Calculated properties

dipotassium trimolybdate (C2/c, #15) | DD-RSH-CAM with spin-orbit coupling | computed DD-RSH-CAM Eg(min. direct) − Eg(fundamental): 0.00 eV